Simulation summary

4-atom Al cluster on θ-TaN(0001) with a full layer of NH in the sites of the next N, lowest-energy 2D structure, lying flat by PBEsol (remark: an idealized termination) → min. d(Al–Al), intracluster 2.76 Å, shortest bond length to surface N 1.93 Å, Σq_Bader over the cluster atoms 4.69 e, cluster net spin magnetic moment from Hirshfeld analysis 0.3 Bohr magnetons, binding energy of the cluster to the surface, relative to the free cluster in the same frozen geometry (positive if bound) 7.30 eV
Al_5 on TiN(111):NH, with NH in all sites of the next N layer, lowest-energy 2D structure, lying flat by r²SCAN+rVV10 (remark: an idealized termination) → min. d(Al–Al), intracluster 2.95 Å, shortest bond length to surface N 1.92 Å, Σq_Bader over the cluster atoms 7.39 e, cluster net spin magnetic moment from Hirshfeld analysis 0.0 Bohr magnetons, binding energy of the cluster to the surface, relative to the free cluster in the same frozen geometry (positive if bound) 9.45 eV
cluster of 5 Al atoms on a 4H-SiC(0001) surface whose top-layer Si atoms are each terminated by a single H, lowest-energy 2D structure, lying flat by r²SCAN+rVV10 → min. d(Al–Al), intracluster 2.47 Å, shortest bond length to surface H 2.79 Å, cluster net spin magnetic moment from Hirshfeld analysis 0.8 Bohr magnetons, binding energy of the cluster to the surface, relative to the free cluster in the same frozen geometry (positive if bound) 0.49 eV
a 4-atom Al cluster on bare Ge(100), with buckled dimers (p(2×2)), lowest flat-lying form by r²SCAN+rVV10 → min. d(Al–Al), intracluster 2.79 Å, shortest bond length to surface Ge 2.55 Å, Σq_Bader over the cluster atoms 3.61 e, cluster net spin magnetic moment from Hirshfeld analysis 0.0 Bohr magnetons, binding energy of the cluster to the surface, relative to the free cluster in the same frozen geometry (positive if bound) 9.37 eV
6-atom Al cluster on the bare α-Al2O3(0001) surface, lowest-energy 2D structure, lying flat by r²SCAN+rVV10 (remark: the flat form isn't level) → min. d(Al–Al), intracluster 2.59 Å, shortest bond length to surface O 1.88 Å, cluster net spin magnetic moment from Hirshfeld analysis 0.5 Bohr magnetons, binding energy of the cluster to the surface, relative to the free cluster in the same frozen geometry (positive if bound) 8.62 eV
a 4-atom Al cluster on α-cristobalite SiO2(101) with 4.9 F per nm², lowest heaped or upright form by r²SCAN+rVV10 → min. d(Al–Al), intracluster 2.54 Å, shortest bond length to surface F 3.56 Å, Σq_Bader over the cluster atoms 0.11 e, cluster net spin magnetic moment from Hirshfeld analysis 1.9 Bohr magnetons, binding energy of the cluster to the surface, relative to the free cluster in the same frozen geometry (positive if bound) 0.30 eV
Al_2 cluster on the clean MgO(100) surface, lowest-energy 2D structure, lying flat by r²SCAN+rVV10 → min. d(Al–Al), intracluster 2.74 Å, shortest bond length to surface O 1.93 Å, Σq_Bader over the cluster atoms 0.25 e, cluster net spin magnetic moment from Hirshfeld analysis 0.0 Bohr magnetons, binding energy of the cluster to the surface, relative to the free cluster in the same frozen geometry (positive if bound) 2.63 eV
Al_6 cluster on the clean InP(110) surface, lowest-energy 2D structure, lying flat by r²SCAN+rVV10 (remark: may include a change of the surface itself; the flat form isn't level) → min. d(Al–Al), intracluster 2.54 Å, shortest bond length to surface P 2.37 Å, cluster net spin magnetic moment from Hirshfeld analysis 0.0 Bohr magnetons, binding energy of the cluster to the surface, relative to the free cluster in the same frozen geometry (positive if bound) 8.39 eV
a 4-atom Al cluster on bare β-Mo2N(001), lowest flat-lying form by PBEsol → min. d(Al–Al), intracluster 2.90 Å, shortest bond length to surface N 1.93 Å, Σq_Bader over the cluster atoms 2.44 e, cluster net spin magnetic moment from Hirshfeld analysis 0.0 Bohr magnetons, binding energy of the cluster to the surface, relative to the free cluster in the same frozen geometry (positive if bound) 12.05 eV
a 6-atom Al cluster on Ru(0001), with a quarter layer of O in hcp hollows (2×2), lowest flat-lying form by r²SCAN+rVV10 (remark: the slab's magnetism may be an artefact) → min. d(Al–Al), intracluster 2.63 Å, shortest bond length to surface O 1.81 Å, Σq_Bader over the cluster atoms 6.34 e, cluster net spin magnetic moment from Hirshfeld analysis 0.0 Bohr magnetons, binding energy of the cluster to the surface, relative to the free cluster in the same frozen geometry (positive if bound) 14.97 eV
Al cluster with 3 atoms on a free-standing MoS2 single layer containing V_S at one in 16 top S sites, most stable three-dimensional or standing geometry by r²SCAN+rVV10 → min. d(Al–Al), intracluster 2.69 Å, shortest bond length to surface S 2.42 Å, Σq_Bader over the cluster atoms 2.28 e, cluster net spin magnetic moment from Hirshfeld analysis 0.6 Bohr magnetons, binding energy of the cluster to the surface, relative to the free cluster in the same frozen geometry (positive if bound) 2.49 eV
a 2-atom Al cluster on bare GaN(10-10), lowest flat-lying form by r²SCAN+rVV10 → min. d(Al–Al), intracluster 2.66 Å, shortest bond length to surface N 1.87 Å, Σq_Bader over the cluster atoms 2.01 e, cluster net spin magnetic moment from Hirshfeld analysis 0.0 Bohr magnetons, binding energy of the cluster to the surface, relative to the free cluster in the same frozen geometry (positive if bound) 5.17 eV
Al_6 cluster on monolayer WSe2, most stable three-dimensional or standing geometry by r²SCAN+rVV10 → min. d(Al–Al), intracluster 2.55 Å, shortest bond length to surface Se 2.87 Å, Σq_Bader over the cluster atoms 0.77 e, cluster net spin magnetic moment from Hirshfeld analysis 0.0 Bohr magnetons, binding energy of the cluster to the surface, relative to the free cluster in the same frozen geometry (positive if bound) 1.45 eV
a 6-atom Al cluster on Cu(100), lowest flat-lying form by r²SCAN+rVV10 → min. d(Al–Al), intracluster 2.62 Å, shortest bond length to surface Cu 2.43 Å, Σq_Bader over the cluster atoms 4.34 e, cluster net spin magnetic moment from Hirshfeld analysis 0.0 Bohr magnetons, binding energy of the cluster to the surface, relative to the free cluster in the same frozen geometry (positive if bound) 13.33 eV
5-atom Al nanocluster on the CH3-capped Si(111) surface, one CH3 per top Si atom, most stable three-dimensional or standing geometry by r²SCAN+rVV10 → min. d(Al–Al), intracluster 2.47 Å, shortest bond length to surface H 3.05 Å, cluster net spin magnetic moment from Hirshfeld analysis 0.9 Bohr magnetons, binding energy of the cluster to the surface, relative to the free cluster in the same frozen geometry (positive if bound) 0.53 eV
Al_4 cluster on the clean GaAs(110) surface, lowest-energy 2D structure, lying flat by r²SCAN+rVV10 (remark: the flat form isn't level) → min. d(Al–Al), intracluster 2.55 Å, shortest bond length to surface As 2.51 Å, Σq_Bader over the cluster atoms 2.96 e, cluster net spin magnetic moment from Hirshfeld analysis 0.0 Bohr magnetons, binding energy of the cluster to the surface, relative to the free cluster in the same frozen geometry (positive if bound) 6.47 eV